Mg$_3$Se$_2$S [Cc]
functional: r2SCAN+rVV10
elastic constant (C46): -8.3 GPa

Zn$_2$IrSc$_8$ [C2/m]
functional: DFT-r2SCAN
elastic constant (C46): 0.8 GPa

SrB$_2$Se$_4$ [P2$_1$/c]
functional: DFT-r2SCAN
elastic constant (C44): 21.5 GPa
elastic constant (C55): 21.3 GPa
elastic constant (C66): 22.3 GPa
elastic constant (C15): -2.9 GPa
elastic constant (C25): -1.6 GPa
elastic constant (C35): -16.0 GPa

Y$_4$As$_3$S [I4/mmm]
functional: DFT-r2SCAN
elastic constant (C11): 204 GPa
elastic constant (C12): 26.9 GPa
elastic constant (C13): 27.1 GPa
elastic constant (C33): 204 GPa
elastic constant (C44): 46.1 GPa
elastic constant (C66): 46.1 GPa

Hf$_{15}$SrO$_{31}$ [P1]
functional: DFT-r2SCAN
elastic constant (C44): 109 GPa
elastic constant (C55): 83.2 GPa
elastic constant (C66): 100 GPa
elastic constant (C14): 4.6 GPa
elastic constant (C15): 6.9 GPa
elastic constant (C16): 25.7 GPa

C$_6$H$_6$CdN$_{10}$O$_2$S [P$\bar{1}$]
functional: r2SCAN+rVV10
elastic constant (C24): -0.9 GPa
elastic constant (C25): -2.6 GPa
elastic constant (C26): -1.5 GPa
elastic constant (C34): 1.0 GPa
elastic constant (C35): -0.8 GPa
elastic constant (C36): -3.2 GPa

Y4Ni3Pd [Pm]
functional: DFT-r2SCAN
elastic constant (C46): 1.1 GPa

Sb$_2$Se [C2/m]
functional: r2SCAN+rVV10
elastic constant (C11): 73.2 GPa
elastic constant (C12): 49.6 GPa
elastic constant (C13): 11.9 GPa
elastic constant (C22): 82.3 GPa
elastic constant (C23): 7.4 GPa
elastic constant (C33): 86.0 GPa

Li2Mg2Si4O11 [P-1]
functional: DFT-r2SCAN
elastic constant (C11): 188 GPa
elastic constant (C12): 24.4 GPa
elastic constant (C13): 48.4 GPa
elastic constant (C22): 139 GPa
elastic constant (C23): 40.1 GPa
elastic constant (C33): 203 GPa

Sc2TeS2 [Immm]
functional: r2SCAN+rVV10
elastic constant (C44): 18.6 GPa
elastic constant (C55): 43.9 GPa
elastic constant (C66): 36.4 GPa

Zr3NiIrPtAl3 [P-6]
functional: DFT-r2SCAN
elastic constant (C11): 251 GPa
elastic constant (C12): 94.3 GPa
elastic constant (C13): 146 GPa
elastic constant (C33): 194 GPa
elastic constant (C44): 102 GPa

AuPdSr$_2$P$_2$ [P$\bar{6}$m2]
functional: DFT-r2SCAN
elastic constant (C11): 160 GPa
elastic constant (C12): 76.2 GPa
elastic constant (C13): 34.2 GPa
elastic constant (C33): 105 GPa
elastic constant (C44): 33.6 GPa

AlOCl [Pca21]
functional: r2SCAN+rVV10
elastic constant (C11): 85.9 GPa
elastic constant (C12): 6.2 GPa
elastic constant (C13): 20.8 GPa
elastic constant (C22): 27.2 GPa
elastic constant (C23): 6.8 GPa
elastic constant (C33): 105 GPa

GST-415 [Immm]
functional: r2SCAN+rVV10
remark: elastically unstable
elastic constant (C11): 84.1 GPa
elastic constant (C12): 5.3 GPa
elastic constant (C13): 66.7 GPa
elastic constant (C22): 139 GPa
elastic constant (C23): 23.4 GPa
elastic constant (C33): 71.9 GPa

Pd$_2$YSi [Pnma]
functional: DFT-r2SCAN
elastic constant (C44): 43.2 GPa
elastic constant (C55): 64.7 GPa
elastic constant (C66): 50.6 GPa

BiLa$_6$S$_4$ [Cmcm]
functional: r2SCAN+rVV10
elastic constant (C44): 22.7 GPa
elastic constant (C55): 34.1 GPa
elastic constant (C66): 54.1 GPa